Calculated properties

* an O vacancy near the interface of amorphous ZrO2 on amorphous Al2O3, 0.1 Å into the amorphous Al2O3 from interface 1, at a site bonded to 1 Al + 2 Zr: HSE06 hybrid DFT (remark: one site in one model; the glass itself may hold the carrier; the defect moves or rebonds away from this site; a lower structure may be missing; this method missed its lab check; includes rebonding) vertical charge transition level above the VBM of amorphous ZrO2 (charge +1 → +2) 3.19 eV, E_rel (q: +1 → +2, after the vertical transition) 1.31 eV, total mass-weighted displacement, +2/+1 8.5 amu^½ Å